Calculated properties

* formation of Mo(N(CH3)2)* and N(CH3)2* from Mo(N(CH3)2)2* on the Mo(321) slab: harmonic transition-state theory on rev-vdW-DF2 (remark: this method missed its lab check on barriers) log10 of the forward rate constant in s⁻¹ (200 °C) 8.5, log10 of the forward rate constant in s⁻¹ (300 °C) 9.2, log10 of the forward rate constant in s⁻¹ (400 °C) 9.7, log10 of the backward rate constant in s⁻¹ (300 °C, per site at unit coverages) 5.4
* the reaction CH3CH2CH2CH2* → CH3CH2CHCH2* + H* on Ru(10-11): harmonic transition-state theory on optB88-vdW//rev-vdW-DF2 (remark: the same calculation in rev-vdW-DF2 missed its lab check on barriers) log10 of the forward rate constant in s⁻¹ (200 °C) 11.5, log10 of the forward rate constant in s⁻¹ (300 °C) 11.8, log10 of the forward rate constant in s⁻¹ (400 °C) 12.0, log10 of the backward rate constant in s⁻¹ (300 °C, per site at unit coverages) 7.2
* CH3NH(ads) → CH3(ads) + NH(ads) on Rh(111): harmonic transition-state theory on r2SCAN+rVV10//rev-vdW-DF2 (remark: the same calculation in rev-vdW-DF2 missed its lab check on barriers; the slab's lower magnetic state isn't used) log10 of the forward rate constant in s⁻¹ (200 °C) -1.7, log10 of the forward rate constant in s⁻¹ (300 °C) 0.9, log10 of the forward rate constant in s⁻¹ (400 °C) 2.7, log10 of the backward rate constant in s⁻¹ (300 °C, per site at unit coverages) -3.8
* CH3N(C)CH2(ads) → CH3NC(ads) + CH2(ads) on Ir(111): harmonic transition-state theory on optB88-vdW//rev-vdW-DF2 (remark: the same calculation in rev-vdW-DF2 missed its lab check on barriers; the barrier may be too low, as DFT didn't follow the whole path) log10 of the forward rate constant in s⁻¹ (200 °C) 6.4, log10 of the forward rate constant in s⁻¹ (300 °C) 7.7, log10 of the forward rate constant in s⁻¹ (400 °C) 8.7, log10 of the backward rate constant in s⁻¹ (300 °C, per site at unit coverages) 4.0